DFT results

| Crystal | Space group | Case | Method | Remark | Result |
|---|---|---|---|---|---|
| Sr<sub>2</sub>CuFeO<sub>3</sub>Se | P4/nmm, No. 129 | - | PET-OMat-S (machine-learned potential) | - | arithmetic mean of the Voigt and Reuss shear moduli 40.96 GPa; Hill-averaged Young's modulus 105.9 GPa; elastic stiffness c11 150.0 GPa; elastic stiffness c12 77.56 GPa; elastic stiffness c13 54.02 GPa; elastic stiffness c33 110.4 GPa |
| BaLaPd<sub>2</sub>As<sub>2</sub> | P-3m1, No. 164 | - | PET-OMat-S (machine-learned potential) | - | arithmetic mean of the Voigt and Reuss shear moduli 24.99 GPa; Hill-averaged Young's modulus 67.00 GPa; elastic stiffness c11 123.7 GPa; elastic stiffness c12 78.88 GPa; elastic stiffness c13 40.40 GPa; elastic stiffness c33 88.13 GPa |
| RuNi<sub>7</sub>Si<sub>8</sub> | Cm, No. 8 | - | PET-OMat-S (machine-learned potential) | - | arithmetic mean of the Voigt and Reuss shear moduli 69.72 GPa; Hill-averaged Young's modulus 183.9 GPa; ν (Hill average) 0.319; longitudinal wave speed c<sub>L</sub> in a polycrystal 6.512 km s⁻¹; transverse sound velocity v<sub>t</sub> of the polycrystalline aggregate 3.360 km s⁻¹; Debye temperature Θ<sub>D</sub> from the average sound velocity 484.2 K |
| Hf<sub>2</sub>TiNb<sub>3</sub>C<sub>2</sub> | P3m1, No. 156 | - | PET-OMat-S (machine-learned potential) | - | arithmetic mean of the Voigt and Reuss shear moduli 15.90 GPa; Hill-averaged Young's modulus 46.03 GPa; elastic stiffness c11 187.3 GPa; elastic stiffness c12 175.2 GPa; elastic stiffness c13 84.34 GPa; elastic stiffness c33 249.2 GPa |
| RuCo<sub>3</sub>Ag | R3m, No. 160 | - | PET-OMat-S (machine-learned potential) | - | arithmetic mean of the Voigt and Reuss shear moduli 73.86 GPa; Hill-averaged Young's modulus 194.1 GPa; elastic stiffness c11 328.4 GPa; elastic stiffness c12 136.3 GPa; elastic stiffness c13 91.66 GPa; elastic stiffness c33 281.0 GPa |
| AgCdPS<sub>4</sub> | I-4, No. 82 | - | PET-OMat-S+D3(BJ) (machine-learned potential) | - | arithmetic mean of the Voigt and Reuss shear moduli 8.89 GPa; Hill-averaged Young's modulus 24.37 GPa; elastic stiffness c11 36.96 GPa; elastic stiffness c12 23.35 GPa; elastic stiffness c13 32.72 GPa; elastic stiffness c33 48.07 GPa |
| Mn<sub>2</sub>NiMg<sub>3</sub> | P4/mmm, No. 123 | - | MACE-MPA-0 (machine-learned potential) | - | arithmetic mean of the Voigt and Reuss shear moduli 33.65 GPa; Hill-averaged Young's modulus 84.58 GPa; elastic stiffness c11 96.53 GPa; elastic stiffness c12 32.41 GPa; elastic stiffness c13 51.26 GPa; elastic stiffness c33 63.19 GPa |
| WCrMn | Imma, No. 74 | - | PET-OMat-S (machine-learned potential) | - | arithmetic mean of the Voigt and Reuss shear moduli 74.18 GPa; Hill-averaged Young's modulus 202.0 GPa; ν (Hill average) 0.362; longitudinal wave speed c<sub>L</sub> in a polycrystal 5.212 km s⁻¹; transverse sound velocity v<sub>t</sub> of the polycrystalline aggregate 2.426 km s⁻¹; Debye temperature Θ<sub>D</sub> from the average sound velocity 348.0 K |
| Hf<sub>2</sub>C | P-3m1, No. 164 | on the lattice of Ta2C | PET-MAD-S 1.6 (machine-learned potential) | - | arithmetic mean of the Voigt and Reuss shear moduli 88.77 GPa; Hill-averaged Young's modulus 234.7 GPa; elastic stiffness c11 430.0 GPa; elastic stiffness c12 108.1 GPa; elastic stiffness c13 116.0 GPa; elastic stiffness c33 435.1 GPa |
| Cu<sub>2</sub>In<sub>2</sub>SnSb | R3m, No. 160 | - | MACE-MPA-0 (machine-learned potential) | - | arithmetic mean of the Voigt and Reuss shear moduli 13.36 GPa; Hill-averaged Young's modulus 37.06 GPa; elastic stiffness c11 72.24 GPa; elastic stiffness c12 43.80 GPa; elastic stiffness c13 48.45 GPa; elastic stiffness c33 66.93 GPa |
| AuInS<sub>2</sub> | Pna2<sub>1</sub>, No. 33 | - | PET-OMat-S (machine-learned potential) | - | arithmetic mean of the Voigt and Reuss shear moduli 12.45 GPa; Hill-averaged Young's modulus 30.66 GPa; ν (Hill average) 0.231; longitudinal wave speed c<sub>L</sub> in a polycrystal 2.454 km s⁻¹; transverse sound velocity v<sub>t</sub> of the polycrystalline aggregate 1.451 km s⁻¹; Debye temperature Θ<sub>D</sub> from the average sound velocity 160.7 K |
| MgSn<sub>4</sub>Se<sub>5</sub> | I4/m, No. 87 | - | DFT (PBEsol) | - | arithmetic mean of the Voigt and Reuss shear moduli 27.48 GPa; Hill-averaged Young's modulus 70.36 GPa; elastic stiffness c11 120.0 GPa; elastic stiffness c12 30.23 GPa; elastic stiffness c13 13.66 GPa; elastic stiffness c33 125.7 GPa |
| C6H9AlF3NO | P21/c | - | rVV10 | - | arithmetic mean of the Voigt and Reuss shear moduli 4.42 GPa; Hill-averaged Young's modulus 11.77 GPa; ν (Hill average) 0.332 |
| Zr3SiP | Cmcm | - | PET-MAD-S 1.6 (machine-learned potential) | doubtful: it relaxed to a cell whose proportions differ from the given one's by over 8% | arithmetic mean of the Voigt and Reuss shear moduli 57.37 GPa; Hill-averaged Young's modulus 148.3 GPa; ν (Hill average) 0.293; longitudinal wave speed c<sub>L</sub> in a polycrystal 5.949 km s⁻¹; transverse sound velocity v<sub>t</sub> of the polycrystalline aggregate 3.219 km s⁻¹; Debye temperature Θ<sub>D</sub> from the average sound velocity 394.3 K |
| ScPt2Pb | Cmcm | - | MACE-MPA-0 (machine-learned potential) | - | arithmetic mean of the Voigt and Reuss shear moduli 28.31 GPa; Hill-averaged Young's modulus 76.90 GPa; ν (Hill average) 0.358; longitudinal wave speed c<sub>L</sub> in a polycrystal 3.116 km s⁻¹; transverse sound velocity v<sub>t</sub> of the polycrystalline aggregate 1.464 km s⁻¹; Debye temperature Θ<sub>D</sub> from the average sound velocity 180.2 K |
| Pd<sub>2</sub>In<sub>3</sub>Bi | Fmm2, No. 42 | - | PET-OMat-S (machine-learned potential) | - | arithmetic mean of the Voigt and Reuss shear moduli 25.19 GPa; Hill-averaged Young's modulus 67.78 GPa; ν (Hill average) 0.345; longitudinal wave speed c<sub>L</sub> in a polycrystal 3.337 km s⁻¹; transverse sound velocity v<sub>t</sub> of the polycrystalline aggregate 1.623 km s⁻¹; Debye temperature Θ<sub>D</sub> from the average sound velocity 193.2 K |